First-principles data

Calculations on Al2InSb3 [Imm2, No. 44] with PBEsol, with the gap widened to HSE06's yield an electronic dielectric constant with a scissor shift to the HSE06 band gap of 11.0 and an ε_static (E_g widened to the HSE06 value) of 12.6.
With PBEsol, with the gap widened to HSE06's, we obtain for AlAgSi2As4 [I-4, No. 82] (carriers: holes) an electronic dielectric constant with a scissor shift to the HSE06 band gap of 11.8 and an ε_static (E_g widened to the HSE06 value) of 13.5.